cleavage of free Mo(CO)₃(NH₃)⁺ into Mo(CO)₃ and NH₃ with the charge remaining on Mo(CO)₃
functional: ωB97M-V//ωB97X-D3(BJ)
remark: not checked against measurements; far from the other functionals
reaction energy for dissociation at 0 K: 2.05 eV

SiH2Cl2 adsorbed on Ni-terminated δ-Ni2Si(100) (axes b < a < c) precovered with 2.9 CH2CHCH2 per nm², 1.05 nm² cell
functional: RPBE//rev-vdW-DF2
remark: the same calculation in rev-vdW-DF2 missed its lab check on clean surfaces; the layer rearranges into a higher form than its reference, and a lower one may exist; it may split as it lands
ΔΔE_ads vs. clean surface (positive = weaker binding): 0.97 eV

gaseous CoH(PF3)4, 10 Pa in 100 Pa of N2
functional: unimolecular rate theory on CCSD(T)//PBE0-D3(BJ)
remark: the same calculation in ωB97M-V missed its lab check on main-group rates
upper bound on the total one-step unimolecular decomposition rate constant, as log10(k/s⁻¹), at 100 °C: -8.2
upper bound on the total one-step unimolecular decomposition rate constant, as log10(k/s⁻¹), at 200 °C: -2.1
upper bound on the total one-step unimolecular decomposition rate constant, as log10(k/s⁻¹), at 300 °C: 1.9
upper bound on the total one-step unimolecular decomposition rate constant, as log10(k/s⁻¹), at 400 °C: 4.6
temperature for an upper-limit total one-step unimolecular decomposition rate of 0.01 s⁻¹: 205 °C

interstitial hydrogen in amorphous indium gallium zinc oxide (In:Ga:Zn = 2:1:1), mean over samples
functional: DD-PBE0
remark: a learned potential made the glass; not checked against measurements
(+1/-1) transition level below the conduction band minimum (most stable site for each charge state, hydride only for charge -1): -0.65 eV

reaction SiH(OH)₂-SiH₃ + HF (Si-Si cleavage, aqueous, Si cluster model), 3 further explicit waters, etchant at 1 mol/L, associative path
functional: DLPNO-CCSD(T)/CBS//B3LYP-D4 plus ωB97M-V/SMD solvation
remark: this method missed its lab check
Gibbs free energy of the reactant complex relative to the separated reactants at 25 °C: 23.7 kJ/mol
Gibbs free energy of the first transition state (Si-F bond formation and H transfer) relative to the separated reactants at 25 °C: 60.7 kJ/mol
free energy ΔG of the reaction intermediate referenced to infinitely separated reactants (adduct, 25 °C): 55.3 kJ/mol
G(TS2) − G(separated reactants) for Si–Si breaking with 3 H transfers at 25 °C: 80.1 kJ/mol
relative Gibbs energy of the post-reaction complex (25 °C, separated reactants as zero): -117.9 kJ/mol

rutile tin(IV) oxide, Fe_Sn center, charge +1, spin 3/2, about D2h symmetry, nucleus: Sn with 6 O at 2.06 to 2.09 Å, 5.86 Å from the atom with the most spin, mean of 4 alike
functional: DD-PBE0 on HSE06 geometries
remark: the ground state is unsure; the isotropic part lacks core polarization
isotropic ¹¹⁹Sn hyperfine coupling constant A_iso: -2.42 MHz
axial component b of the tin-119 hyperfine tensor (A∥ = A_iso + 2b): -0.35 MHz

removal of one chlorine atom from an isolated SiCl₂(SH) molecule to leave SiCl(SH)
functional: B2GP-PLYP-D3(BJ)//ωB97X-D3(BJ)
remark: not checked against measurements
BDE(0 K): 2.81 eV

methylated amorphous SiO2 (a model of SiOCH), with 2.8 Si-CH3 and 1.4 OH per nm², carrying the product of C-H* + RuO4 → C-(RuO4·H)*, reaction RuO2(OH)(μ-O)* + H2 → (RuO2(OH)(μ-O)·H2)* (with its H-H bond parted), 1.45 nm² cell
functional: r2SCAN+rVV10
remark: one patch of a glass that a learned potential made; the slab may have a lower form
H-O distance at the transition state (a bond that the reaction forms, shorter of two): 1.48 Å
H-O distance at the transition state (a bond that the reaction forms, longer of two): 1.85 Å
H-H separation in the transition state, bond broken in the reaction: 0.83 Å
lower bound on ν_imag of the transition state: 573 cm^-1

thermal ALD of MoSi2 on Si-terminated tetragonal MoSi2(112) from MoI4, then SiH4, then H2, doses: 10 Pa for 2 s then 100 Pa for 10 s then 100 Pa for 10 s, with 5 s purges
functional: a mean-field microkinetic model on RPBE//rev-vdW-DF2 (worse than guessing on published processes)
remark: this model missed its lab check; growth from the precursor alone may be false; saturation is unsure, as dense layers rebuild the surface; no growth of MoSi2; that may be false, as this functional puts deposition too far uphill
net per-cycle Mo growth at 100 °C: 0.00 atoms/nm²
net per-cycle Si growth at 100 °C: 0.00 atoms/nm²

melt-quenched amorphous InGaZnO₄ (quench rate 3 K/ps), Ga atom (bonded to 4 O; 2.86 Å from the defect) at interstitial H (charge -1; as a hydroxyl; nearest metals Ga at 2.3 Å, Ga at 2.5 Å, In at 2.7 Å, In at 2.9 Å and Ga at 2.9 Å)
functional: r2SCAN
remark: not checked against measurements; a learned potential made the glass; it may ionize in a larger cell; metals trap two of the electrons, and in HSE06 such forms are almost never as stable as charge +1; includes a lasting rearrangement of the glass; without the cell's charged background, about 0.2 eV higher per unit of positive charge; with the core hole its sign may differ
initial-state ΔBE(Ga 1s) vs. the Ga mean in the defect-free film: 0.57 eV
initial-state contribution to the Ga 1s binding energy shift, referenced to the same atom with no defect present: 0.00 eV

gas-phase ligand exchange CoCp2 + AlCl3 → CoCpCl + AlCpCl2
functional: collision-limit rate theory on PW6B95-D3(BJ)//ωB97X-D3(BJ)
remark: not checked against measurements; no saddle was found, and the real rate may be far lower; needs a change of spin, so may be far slower
log10 of an upper bound on the rate constant in cm³ molecule⁻¹ s⁻¹ (100 °C, quartet path, high-pressure limit): -14.0
log10 of an upper bound on the rate constant in cm³ molecule⁻¹ s⁻¹ (200 °C, quartet path, high-pressure limit): -12.6
log10 of an upper bound on the rate constant in cm³ molecule⁻¹ s⁻¹ (300 °C, quartet path, high-pressure limit): -11.7
log10 of an upper bound on the rate constant in cm³ molecule⁻¹ s⁻¹ (400 °C, quartet path, high-pressure limit): -11.1

Ni₃Si (trinickel silicide) (space group Pm3̄m, No. 221), V_Si–F complex, F next to 12 Ni
functional: r2SCAN+rVV10 on rescaled r2SCAN geometries
remark: not checked against measurements; it has a very soft mode at the vacancy, so its vibrations are rough
trapping energy of interstitial fluorine at the vacancy (positive if trapping is favourable, including r2SCAN zero-point energy): 3.10 eV

CHC(a) → C2(a) + H(a) on the Al-terminated (100) face of RuAl
functional: harmonic transition-state theory on RPBE//rev-vdW-DF2
log10 of the rate constant of the forward reaction in s⁻¹ at 200 °C: 5.3
log10 of the rate constant of the forward reaction in s⁻¹ at 300 °C: 6.6
log10 of the rate constant of the forward reaction in s⁻¹ at 400 °C: 7.5
lg(k_rev/s⁻¹) at 300 °C, site-normalised, unit coverages: 8.4

an α-In2Se3-type monolayer of Ga2Se3, at -1% biaxial strain, in a form with sixfold metals and the middle anion moved towards a lower metal, on the polar form's lattice
functional: r2SCAN
remark: not checked against measurements
relative energy with respect to the polar structure: 0.87 meV per 5-atom cell

Si–C bond cleavage in the SiC or SiCO cluster model Si(OH)₃-CH₂CH₂SiH₃ by F⁻ in aqueous solution, 3 further explicit waters, etchant at 1 mol/L, associative path
functional: LC-ωPBE-D3(BJ)/SMD//B3LYP-D4
remark: this method missed its lab check
Gibbs free energy barrier at 25 °C (largest rise from the reactants or any preceding minimum): 181.0 kJ/mol
log10 of the pseudo-first-order Eyring rate constant per bond in s⁻¹ at 25 °C and 1 mol/L etchant: -18.9

the reaction CH3C(C)(CH3)NH2* → CH3C(C)CH3* + NH2* on Ir(111)
functional: harmonic transition-state theory on r2SCAN+rVV10//rev-vdW-DF2
remark: the same calculation in rev-vdW-DF2 missed its lab check on barriers
log10 of the rate constant of the forward reaction in s⁻¹ at 200 °C: 4.2
log10 of the rate constant of the forward reaction in s⁻¹ at 300 °C: 6.0
log10 of the rate constant of the forward reaction in s⁻¹ at 400 °C: 7.4
lg(k_rev/s⁻¹) at 300 °C, site-normalised, unit coverages: 2.3